Compound	Space group	System	Functional	Remark	Result
C-type dysprosium sesquioxide	-	Co on the Dy site, on the 8a site with 6 O neighbours at a mean 2.28 Å	DD-RSH-CAM	-	distance from the Co atom to its nearest neighbour, O (charge +2) 1.91 Å; displacement of the Co atom from the lattice site (charge +2) 0.27 Å; distance from the Co atom to its nearest neighbour, O (charge +1) 1.96 Å; displacement of the Co atom from the lattice site (charge +1) 0.16 Å; distance from the Co atom to its nearest neighbour, O (charge 0) 1.99 Å; displacement of the Co atom from the lattice site (charge 0) 0.00 Å
rhombohedral yttrium oxyfluoride	R3̄m	point defect Co(Y)	hybrid DFT (HSE06)	this charge state isn't settled	distance from the Co atom to its nearest neighbour, O (charge +3) 1.83 Å; displacement of the Co atom from the lattice site (charge +3) 0.72 Å
HfO2	P42/nmc	Co on Hf's site	hybrid DFT (HSE06)	this charge state isn't settled	distance from the Co atom to its nearest neighbour, O (charge +7) 1.74 Å; displacement of the Co atom from the lattice site (charge +7) 0.42 Å; distance from the Co atom to its nearest neighbour, O (charge +5) 1.77 Å; displacement of the Co atom from the lattice site (charge +5) 0.54 Å; distance from the Co atom to its nearest neighbour, O (charge -1) 1.90 Å; displacement of the Co atom from the lattice site (charge -1) 0.05 Å
inverse spinel zinc orthostannate	P4₁22	point defect Coᵢ	DFT (r2SCAN)	-	distance from the Co atom to its nearest neighbour, O (charge +1) 2.09 Å